| compound | space group | theory | result |
|---|---|---|---|
| Rb₂TeSe₂ | Cmc2₁, No. 36 | r2SCAN+rVV10 | minimum tellurium–selenium bond distance d_min 2.58 Å; minimum rubidium–selenium bond distance d_min 3.48 Å |
| SrLaAgTe₃ | C2/m, No. 12 | r2SCAN+rVV10 | minimum silver–tellurium bond distance d_min 2.85 Å; minimum lanthanum–tellurium bond distance d_min 3.19 Å; minimum strontium–tellurium bond distance d_min 3.32 Å |
| Rh₅Cu | Cm, No. 8 | r2SCAN | minimum rhodium–copper bond distance d_min 2.64 Å; minimum Rh–Rh interatomic distance 2.64 Å |
| C₃H₃NO₂S₂ | P2₁/c, No. 14 | r2SCAN+rVV10 | minimum carbon–hydrogen bond distance d_min 1.08 Å; minimum oxygen–nitrogen bond distance d_min 1.25 Å; minimum C–C interatomic distance 1.37 Å; minimum carbon–sulfur bond distance d_min 1.72 Å |
| Fe₂Pt₆B | Fm3̄m, No. 225 | r2SCAN | minimum platinum–boron bond distance d_min 2.06 Å; minimum iron–platinum bond distance d_min 2.83 Å |
| TlSnSbO₆ | P4₂nm, No. 102 | r2SCAN | minimum antimony–oxygen bond distance d_min 1.99 Å; minimum tin–oxygen bond distance d_min 2.07 Å; minimum thallium–oxygen bond distance d_min 2.19 Å |
| AcCuPuO₆ | C2, No. 5 | r2SCAN+U | minimum plutonium–oxygen bond distance d_min 1.94 Å; minimum copper–oxygen bond distance d_min 1.95 Å; minimum actinium–oxygen bond distance d_min 2.47 Å |
| BaRhAl4 | Pmma | r2SCAN | minimum rhodium–aluminum bond distance d_min 2.36 Å; minimum barium–rhodium bond distance d_min 3.39 Å |
| Cs5Cd2Tl11 | Amm2 | r2SCAN | minimum Cd–Cd interatomic distance 2.86 Å; minimum Tl–Tl interatomic distance 3.12 Å; minimum cadmium–thallium bond distance d_min 3.23 Å; minimum cesium–thallium bond distance d_min 3.86 Å |
| Cs2Ag2SnTe4 | Fmm2 | r2SCAN+rVV10 | minimum tin–tellurium bond distance d_min 2.78 Å; minimum silver–tellurium bond distance d_min 2.79 Å; minimum cesium–silver bond distance d_min 3.78 Å |
| La₂CuScSe₅ | Cmc2₁, No. 36 | r2SCAN | minimum copper–selenium bond distance d_min 2.40 Å; minimum scandium–selenium bond distance d_min 2.59 Å; minimum lanthanum–selenium bond distance d_min 3.01 Å |
| BaAuSn₂ | C2/c, No. 15 | r2SCAN | minimum gold–tin bond distance d_min 2.75 Å; minimum barium–gold bond distance d_min 3.45 Å |
| RbAmTe₄ | P4/nbm, No. 125 | r2SCAN+rVV10 | minimum Te–Te interatomic distance 2.79 Å; minimum americium–tellurium bond distance d_min 3.27 Å; minimum rubidium–tellurium bond distance d_min 3.74 Å |
| Mg₈In₂Sn | C2/m, No. 12 | r2SCAN | minimum magnesium–indium bond distance d_min 3.07 Å; minimum magnesium–tin bond distance d_min 3.16 Å |
| SrCaCuO₂Br₂ | I4mm, No. 107 | r2SCAN+U+rVV10 | minimum copper–oxygen bond distance d_min 1.96 Å; minimum calcium–oxygen bond distance d_min 2.46 Å; minimum strontium–oxygen bond distance d_min 2.60 Å; minimum copper–bromine bond distance d_min 2.88 Å; minimum strontium–bromine bond distance d_min 3.10 Å |
| Y₂Rh₄Ga₃ | Cmce, No. 64 | r2SCAN | minimum rhodium–gallium bond distance d_min 2.48 Å; minimum yttrium–rhodium bond distance d_min 2.90 Å |
| CaYAuTe₃ | Pnma, No. 62 | r2SCAN+rVV10 | minimum gold–tellurium bond distance d_min 2.77 Å; minimum yttrium–tellurium bond distance d_min 3.03 Å; minimum calcium–tellurium bond distance d_min 3.20 Å |
| Sc₆Fe₂Au | Immm, No. 71 | r2SCAN | minimum Fe–Fe interatomic distance 2.17 Å; minimum scandium–iron bond distance d_min 2.62 Å; minimum scandium–gold bond distance d_min 2.85 Å |
| (NH₄)₂HAsO₄ | P2₁/c, No. 14 | r2SCAN+rVV10 | minimum hydrogen–oxygen bond distance d_min 1.01 Å; minimum nitrogen–hydrogen bond distance d_min 1.03 Å; minimum arsenic–oxygen bond distance d_min 1.68 Å |
| Tl₃Tm₂ScS₆ | C2/m, No. 12 | r2SCAN | minimum scandium–sulfur bond distance d_min 2.62 Å; minimum thulium–sulfur bond distance d_min 2.70 Å; minimum thallium–sulfur bond distance d_min 3.20 Å |
| Co₄Pt₃ | I4/mmm, No. 139 | r2SCAN | minimum Co–Co interatomic distance 2.45 Å; minimum cobalt–platinum bond distance d_min 2.62 Å |
| Zr₆IrIn₂ | P6̄2m, No. 189 | r2SCAN | minimum zirconium–iridium bond distance d_min 2.68 Å; minimum zirconium–indium bond distance d_min 3.05 Å |
| Zr₂Fe₃Cu | P6₃/mmc, No. 194 | r2SCAN | minimum Fe–Fe interatomic distance 2.45 Å; minimum iron–copper bond distance d_min 2.53 Å; minimum zirconium–copper bond distance d_min 2.92 Å |
| Ba₂Ag₂CuMgF₁₄ | C2/c, No. 15 | r2SCAN | minimum copper–fluorine bond distance d_min 1.89 Å; minimum magnesium–fluorine bond distance d_min 1.99 Å; minimum silver–fluorine bond distance d_min 2.06 Å; minimum barium–fluorine bond distance d_min 2.66 Å |